compound; symmetry; method; result
orthorhombic VRuRh4; Cmmm; r2SCAN meta-GGA; "electrons per atom (filled shells, V 3d) 3.7; band centre from the Fermi level (filled shells, V 3d) -2.23 eV; electrons per atom (filled shells, Ru 4d) 7.2; band centre from the Fermi level (filled shells, Ru 4d) -2.93 eV; electrons per atom (filled shells, Rh 4d) 8.2; band centre from the Fermi level (filled shells, Rh 4d) -2.96 eV"
Sr2Mg3F10; C2/m; r2SCAN meta-GGA; "electrons per atom (filled shells, F 2p) 5.8; band centre from the valence band top (filled shells, F 2p) -1.51 eV"
monoclinic Sc2Mn4Co3C3; C2/c; r2SCAN meta-GGA; "electrons per atom (filled shells, C 2p) 3.4; band centre from the Fermi level (filled shells, C 2p) -4.48 eV"
Rh2Pt9Ag; P4/mmm; r2SCAN meta-GGA; "electrons per atom (filled shells, Rh 4d) 8.2; band centre from the Fermi level (filled shells, Rh 4d) -2.72 eV; electrons per atom (filled shells, Pt 5d) 8.9; band centre from the Fermi level (filled shells, Pt 5d) -3.41 eV; electrons per atom (filled shells, Ag 4d) 9.8; band centre from the Fermi level (filled shells, Ag 4d) -4.42 eV"
monoclinic GaAs3O9; Cc; r2SCAN meta-GGA; "electrons per atom (filled shells, As 4p) 1.2; band centre from the valence band top (filled shells, As 4p) -5.01 eV; electrons per atom (filled shells, O 2p) 4.9; band centre from the valence band top (filled shells, O 2p) -2.44 eV"
tetragonal La5Zn4Ga; P4/mmm; r2SCAN meta-GGA; "electrons per atom (filled shells, La 5d) 2.6; band centre from the Fermi level (filled shells, La 5d) -1.59 eV; electrons per atom (filled shells, La 4f) 0.2; band centre from the Fermi level (filled shells, La 4f) -0.95 eV; electrons per atom (filled shells, Zn 3d) 9.9; band centre from the Fermi level (filled shells, Zn 3d) -7.18 eV"
rhombohedral Mg2TaVO6; R3; r2SCAN+U; "electrons per atom (filled shells, Ta 5d) 2.3; band centre from the valence band top (filled shells, Ta 5d) -5.66 eV; electrons per atom (filled shells, V 3d) 3.1; band centre from the valence band top (filled shells, V 3d) -2.25 eV; electrons per atom (filled shells, O 2p) 5.1; band centre from the valence band top (filled shells, O 2p) -4.10 eV"
C14H9Cl2N3O3S; P-1; r2SCAN+rVV10; "electrons per atom (filled shells, N 2p) 3.0; band centre from the valence band top (filled shells, N 2p) -6.86 eV; electrons per atom (filled shells, S 3p) 4.3; band centre from the valence band top (filled shells, S 3p) -1.25 eV; electrons per atom (filled shells, Cl 3p) 5.0; band centre from the valence band top (filled shells, Cl 3p) -3.55 eV"
tetragonal Ba2MgPt3Ga4; P-4m2; r2SCAN meta-GGA; "electrons per atom (filled shells, Ba 5p) 5.9; band centre from the Fermi level (filled shells, Ba 5p) -13.28 eV; electrons per atom (filled shells, Pt 5d) 9.1; band centre from the Fermi level (filled shells, Pt 5d) -3.23 eV; electrons per atom (filled shells, Ga 4s) 1.4; band centre from the Fermi level (filled shells, Ga 4s) -6.26 eV"
monoclinic La2IrGe2; C2/m; r2SCAN meta-GGA; "electrons per atom (filled shells, La 5d) 2.1; band centre from the Fermi level (filled shells, La 5d) -2.24 eV; electrons per atom (filled shells, La 4f) 0.2; band centre from the Fermi level (filled shells, La 4f) -1.64 eV; electrons per atom (filled shells, Ir 5d) 8.0; band centre from the Fermi level (filled shells, Ir 5d) -2.64 eV"
triclinic C36H26Br2N2O8; P-1; r2SCAN+rVV10; "electrons per atom (filled shells, C 2p) 2.7; band centre from the valence band top (filled shells, C 2p) -5.10 eV; electrons per atom (filled shells, H 1s) 0.7; band centre from the valence band top (filled shells, H 1s) -6.32 eV; electrons per atom (filled shells, O 2p) 4.7; band centre from the valence band top (filled shells, O 2p) -3.49 eV"
orthorhombic K2LiTiP2; Ibam; r2SCAN meta-GGA; "electrons per atom (filled shells, K 3p) 6.0; band centre from the valence band top (filled shells, K 3p) -15.26 eV; electrons per atom (filled shells, Ti 3d) 2.8; band centre from the valence band top (filled shells, Ti 3d) -1.76 eV; electrons per atom (filled shells, P 3p) 4.5; band centre from the valence band top (filled shells, P 3p) -2.30 eV"
monoclinic CeCuS2; P21/c; r2SCAN meta-GGA; "electrons per atom (filled shells, Ce 5d) 1.8; electrons per atom (filled shells, Ce 4f) 1.2; band centre from the valence band top (filled shells, Ce 4f) -0.41 eV; electrons per atom (filled shells, Cu 3d) 9.7; band centre from the valence band top (filled shells, Cu 3d) -2.82 eV; electrons per atom (filled shells, S 3p) 4.7"
Sc3Ni8Ge; R3m; r2SCAN meta-GGA; "electrons per atom (filled shells, Sc 3d) 2.0; band centre from the Fermi level (filled shells, Sc 3d) -2.44 eV; electrons per atom (filled shells, Ni 3d) 8.9; band centre from the Fermi level (filled shells, Ni 3d) -2.05 eV; electrons per atom (filled shells, Ge 4s) 1.5; band centre from the Fermi level (filled shells, Ge 4s) -9.21 eV"
tetragonal CsNa2SbO4; I-42m; r2SCAN meta-GGA; "electrons per atom (filled shells, O 2p) 5.1; band centre from the valence band top (filled shells, O 2p) -1.16 eV"
C24H30N2O6; P1; r2SCAN+rVV10; "electrons per atom (filled shells, C 2p) 2.7; band centre from the valence band top (filled shells, C 2p) -5.08 eV; electrons per atom (filled shells, H 1s) 0.7; band centre from the valence band top (filled shells, H 1s) -5.38 eV; electrons per atom (filled shells, O 2p) 4.4; band centre from the valence band top (filled shells, O 2p) -4.02 eV"